First-principles data

Pca2₁ ZrO<sub>2</sub> with Zn on 3.12% and Mo on 3.12% of the cation sites, zero external stress, one special quasi-random Zr<sub>30</sub>ZnMoO<sub>64</sub> cell, domain-wall-free switching with interchange of the spacer and polar layers | HSE06 on r²SCAN+rVV10 geometries (remark: not checked against measurements; the band's highest image may be no saddle; may be too low, as this method's own top may lie elsewhere; another path to the same state is lower) | polarisation switching barrier: 20.1 meV per formula unit
short-circuited Pt(111)/wurtzite Al<sub>0.67</sub>Sc<sub>0.33</sub>N(0001)/Pt(111) capacitor, 8 cation planes thick, ordered alloy with zigzag chains of the rarer cation, at +1% biaxial strain, fcc Pt strained to fit the film, abrupt single-domain model | spin-polarized r²SCAN+rVV10 on geometries relaxed without spin (remark: the same calculation in HSE06 missed its lab check) | n-type SBH (polarization away from the interface): 1.74 eV | electron SBH at the interface on the head side of the polarization vector: 1.94 eV | hole Schottky barrier height with polarization pointing away from the interface: 1.33 eV | Schottky barrier for holes Φ<sub>Bp</sub> (P toward the contact): 1.13 eV
step in which adsorbed RuCl2(CO)3 and adsorbed AlCl3 react to give adsorbed RuCl(CO)3 and adsorbed AlCl4 on Al/Ru-terminated RuAl(110) | harmonic transition-state theory on optB88-vdW//rev-vdW-DF2 (remark: the same calculation in rev-vdW-DF2 missed its lab check on barriers; a much lower path may exist) | log10 of the site-normalized forward rate constant in s⁻¹ at unit coverages, 200 °C: -2.7 | log10 of the site-normalized forward rate constant in s⁻¹ at unit coverages, 300 °C: 0.0 | log10 of the site-normalized forward rate constant in s⁻¹ at unit coverages, 400 °C: 1.9 | common logarithm of the rate constant of the back reaction in s⁻¹ per site, at 300 °C and unit coverages: -1.3
dissociation of adsorbed SiH<sub>3</sub>Cl into SiH<sub>3</sub>* and Cl* on Si-terminated NbSi<sub>2</sub>(10-12) bearing 7.8 CH<sub>3</sub>O per nm², supercell area of 1.53 nm² | harmonic transition-state theory on RPBE//rev-vdW-DF2 (remark: the surface itself rearranges; the layer rearranges into a higher form than its reference, and a lower one may exist; the saddle has no imaginary mode on a rigid slab; the barrier may be too low, as DFT didn't follow the whole path) | common logarithm of the rate constant of the back reaction in s⁻¹ per site, at 300 °C and unit coverages: -0.5
initially bare Al(110), then modified (added F: 2.2 per nm²), recoil ejection of AlF from the surface, kick along the outward normal to the group AlF as a whole, which has 7 Al-Al bonds to the surface and whose Al lies 1.67 Å below the highest atom, 0.90 nm² cell at 0 K, one trajectory after a recoil of 2.483 eV | r²SCAN molecular dynamics | largest slab-atom displacement at the moment the ejected AlF comes clear: 0.16 Å
clean Rh(100) surface after uptake of 0.9 I atoms/nm², reaction HI(g) → I(surface) + 1/2 H2(g), 1.15 nm² supercell | rev-vdW-DF2//r²SCAN+rVV10 (remark: r2SCAN+rVV10 missed its lab check) | cumulative average reaction energy up to this coverage, starting from zero: -2.70 eV
gallium zinc oxide (amorphous, 5 Ga per 1 Zn), O atom (bonded to 2 Ga and 1 Zn; 3.58 Å from the defect) at an O vacancy (charge 0; the missing O was bonded to 3 Ga; nearest metals Ga at 1.6 Å, Ga at 1.7 Å, Ga at 2.1 Å, Zn at 2.8 Å and Ga at 3.0 Å) | HSE06 on r²SCAN geometries (remark: such values missed their lab check; a learned potential made the glass; the sign means little, as η is near 1) | nuclear quadrupole coupling constant C_Q of ¹⁷O: 5.54 MHz
cyclo[CH(SiH<sub>2</sub>)CHCHCHCH]* → cyclo[CH(SiH)CHCHCHCH]* + H* on the Si-terminated HfSi(210) surface (b < c < a setting) | harmonic transition-state theory on RPBE//rev-vdW-DF2 | log10 of the forward rate coefficient in s⁻¹ at 200 °C: 13.0 | log10 of the forward rate coefficient in s⁻¹ at 300 °C: 13.1 | log10 of the forward rate coefficient in s⁻¹ at 400 °C: 13.1 | common logarithm of the rate constant of the back reaction in s⁻¹ per site, at 300 °C and unit coverages: 9.7
α-GaN, Cd incorporated on the Ga sublattice next to Cd incorporated on the Ga sublattice (CdGa–CdGa), charge -1, spin 1/2, about Cs symmetry, nucleus: Ga with 4 N at 1.89 to 1.95 Å, 1.89 Å from the atom with the most spin, mean of 2 alike | HSE06 hybrid DFT | ⁶⁹Ga quadrupole coupling constant: 8.14 MHz | quadrupole asymmetry parameter: 0.89 | net spin within the atom's Voronoi cell: -0.005 electrons | spin-up minus spin-down s occupation in the atom's PAW sphere: -0.005 electrons | p contribution to the site's PAW-sphere spin magnetisation: -0.010 electrons | d-projected spin magnetization within the atom's PAW sphere: 0.008 electrons
beta-Si<sub>3</sub>N<sub>4</sub>, Ge incorporated on the Si sublattice next to a missing N atom (GeSi–VN), most stable configuration of each charge state | HSE06 hybrid DFT (remark: the supercell may bias an open shell's anisotropy; its two charges lie on unlike sites or axes; a charge isn't stable at this strain; not checked against measurements) | ε(+1/0) − E<sub>VBM</sub> at +2% biaxial (001) strain: 3.037 eV
Al<sub>2</sub>MgO<sub>4</sub> spinel (Fd-3m, cubic), interstitial W atom (W<sub>i</sub>) | r2SCAN meta-GGA (remark: the spin is unsure; a lower state may be missing) | number of unpaired spins in charge state +4: 2 | number of unpaired spins in charge state +3: 3 | number of unpaired spins in charge state +2: 2 | number of unpaired spins in charge state +1: 1 | number of unpaired spins in charge state 0: 0.0 | number of unpaired spins in charge state -1: 1
PtI<sub>2</sub>* dissociation to PtI* + I* at the (111) surface of platinum | RPBE//rev-vdW-DF2 | transition-state energy relative to the adsorbed reactant: 0.34 eV
vitreous Y<sub>2</sub>Si<sub>2</sub>O<sub>7</sub>, one Kr atom | transition-state theory on r²SCAN+rVV10 (remark: not checked against measurements; a learned potential made the glass; uncertain by an order of magnitude or more; a real film may be far more permeable; in some cells a lower path may be missing, or counted from a lower form of the glass) | lg P at 25 °C (permeability P in mol/(m·s·Pa), dilute permeant, median over 5 cells): -91.0 | lg P at 200 °C (permeability P in mol/(m·s·Pa), dilute permeant, median over 5 cells): -62.7 | lg P at 400 °C (permeability P in mol/(m·s·Pa), dilute permeant, median over 5 cells): -48.4 | lg P at 900 °C (permeability P in mol/(m·s·Pa), dilute permeant, median over 5 cells): -33.8
ZnGaInO<sub>4</sub> (P2/m, monoclinic), W incorporated on the Ga sublattice (WGa), Ga and Zn ordered in rows, charge +1, spin 1, about Cs symmetry, nucleus: Zn with 4 O at 1.95 to 2.03 Å, 3.24 Å from the atom with the most spin, mean of 2 alike | HSE06 hybrid DFT (remark: the isotropic part lacks core polarization) | zinc-67 hyperfine interaction along the principal axis of weakest coupling: 6.60 MHz | zinc-67 hyperfine interaction along the principal axis of intermediate coupling strength: 6.64 MHz | ⁶⁷Zn A-tensor principal value (largest by magnitude): 7.15 MHz
SiH<sub>3</sub>CH<sub>3</sub>* on Si-terminated tetragonal WSi<sub>2</sub>(112) with O* preadsorbed at 12.9 nm⁻², supercell area of 1.24 nm² | rev-vdW-DF2 (remark: the surface itself rearranges; may include a further rebuilding of the surface) | adsorbate net charge from Bader charge analysis: 0.06 e | change in surface work function after adsorption: -0.74 eV | highest harmonic vibrational frequency of the adsorbate: 3038 cm⁻¹
monoclinic ZrO<sub>2</sub>, Sb incorporated on the Zr sublattice (SbZr), spin magnetic moments of 1 and 0 μB in charge states 0 and -1, respectively | r2SCAN meta-GGA (remark: one charge is never the lowest (negative U); the host also self-traps holes; such values missed their lab check) | free-to-bound emission linewidth at 0 K (hole capture in charge state -1): 0.51 eV
HF-induced W–N bond rupture in the oxidized tungsten nitride surface model WO<sub>2</sub>(OH)-NHWO<sub>2</sub>OH under aqueous conditions, 1 M etchant, 3 more waters treated explicitly, bond from the metal to the incoming group forms first | ωB97M-V/C-PCM//B3LYP-D4 (remark: this method missed its lab check; includes the metal's uptake of water; the metal may hold too few waters; forms with a further bridge, which can be much lower, were left out) | ΔG of the reactant complex vs. separated reactants (25 °C): -49.5 kJ/mol | free energy of the W–F bond-forming transition state TS1 relative to the isolated reactants at 25 °C: -54.7 kJ/mol | Gibbs energy with respect to the infinitely separated reactants of the intermediate with the bond intact and a new group other than water coordinated to the metal at 25 °C: -58.3 kJ/mol | Gibbs free energy of the product complex relative to the separated reactants at 25 °C: -146.2 kJ/mol
vapor-phase oxidative addition reaction between Rh(acac)(CO) and PH<sub>3</sub> yielding RhH(acac)(PH<sub>2</sub>)(CO), acac: acetylacetonate | r²SCAN-D4//ωB97X-D3(BJ) (remark: the same calculation in ωB97M-V missed its lab check on transition metals' reaction enthalpies; the bond is only partly broken in the product) | enthalpy change of the reaction at 298 K: -151.3 kJ/mol
ZrHfO<sub>4</sub> (P-1, triclinic), Sc incorporated on the Zr sublattice (ScZr), atomically ordered alloy, growth limit most favourable to defect formation, scandium and zirconium chemical potentials of -8.01 and -9.04 eV, respectively, measured from the elements | r²SCAN with HSE06 band edges + a polaron self-interaction correction (remark: not checked against measurements) | ΔE<sub>f</sub>(q = 0) with the Fermi energy at the VBM: 1.68 eV
the gas-phase protolysis SiH3N(CH3)2 + H2O2 → SiH3OOH + HN(CH3)2 | ωB97X-D3(BJ) | entropy of reaction at 298 K and 1 bar: 4.0 J/(mol K) | ZPE contribution to the enthalpy of reaction: 2.8 kJ/mol
α-cristobalite SiO2(101) with 4.9 single silanols per nm², loss peak (mostly the O-H stretch of OH bonded to Si) in the infrared difference spectrum (after less before, reacting groups only, field normal to the surface, 20 cm-1 line width) of the step O-SiMe3* + InMe3 → O-InMe2* + SiMe4 (earlier: SiMe3(NMe2) binds at O-H and loses NMe2 as HNMe2), 1.6 nm² cell | r²SCAN+rVV10 (remark: not checked against measurements; the product may have lower forms) | magnitude of the negative IR difference peak per cell, as the intensity of one line of equal height: 31 km/mol
PdSi (Pnma, orthorhombic), isolated 1.38 nm thick (010) slab, decomposed using atomic-sphere projections, conduction along [100] at 300 K, film of 8 atomic planes | r2SCAN meta-GGA | relative contribution of atomic layer 1 from the top (palladium and silicon) to the ballistic conductance: 16.2 % | relative contribution of atomic layer 2 from the top (palladium and silicon) to the ballistic conductance: 12.1 % | relative contribution of atomic layer 3 from the top (palladium and silicon) to the ballistic conductance: 10.9 % | relative contribution of atomic layer 4 from the top (palladium and silicon) to the ballistic conductance: 10.8 %
hexagonal La<sub>2</sub>O<sub>3</sub>, Al incorporated on the La sublattice next to N incorporated on the O sublattice (AlLa–NO), charge +2, spin 1/2, on the O site with 4 La at a mean 2.39 Å, about C1 symmetry, nucleus: Al with 3 O at 1.78 Å and 1 N at 1.94 Å, part of the defect, 1.94 Å from the atom with the most spin | r²SCAN on HSE06 geometries | ²⁷Al C<sub>Q</sub>: -8.82 MHz | net spin within the atom's Voronoi cell: 0.003 electrons
amorphous In-Ga-Zn oxide (In:Ga:Zn = 1:4:1), Ga atom (bonded to 5 O at 1.86 to 2.00 Å), defect-free, quenched sample 3 | LAK on r²SCAN geometries (remark: such values missed their lab check; a learned potential made the glass) | ⁷¹Ga quadrupole coupling C_Q (eQV_zz/h): 10.8 MHz